According to PBEsol on rescaled r2SCAN geometries, a free-standing 0.67 nm thick (110) film of Rh in Fm-3m (5 atomic layers, with 9.8 F atoms/nm² adsorbed in an ordered layer on the top face, 300 K, current along [001]) (remark: not checked against measurements; functionals differ widely on its moments) has a width-normalised ballistic conductance for a chemical potential shift of -0.2 eV of 7.93 G₀/nm, a width-normalised ballistic conductance for a chemical potential shift of -0.1 eV of 7.11 G₀/nm, a width-normalised ballistic conductance for a chemical potential shift of +0.1 eV of 9.05 G₀/nm and a width-normalised ballistic conductance for a chemical potential shift of +0.2 eV of 8.88 G₀/nm. At the PBEsol on rescaled r2SCAN geometries level, a freestanding 0.77-nm-thick (100)-oriented thin film of cubic Ir (iridium) in Fm-3m (thickness: 4 atomic layers, top-side adsorbate: ordered N at 6.7 atoms/nm², temperature: 300 K, transport direction: [001]) (remark: not checked against measurements) shows a ballistic conductance per unit width of 12.7 G₀/nm, a Sharvin conductance per unit cross section G_Sh/A of 1.29 ×10¹⁵ S/m², a conductance per unit cross section relative to bulk in the ballistic limit of 0.625, a fraction of bulk conductivity at the same constant scattering time of 0.392 and a ballistic conductance relative to the clean film along the same crystal direction of 0.574.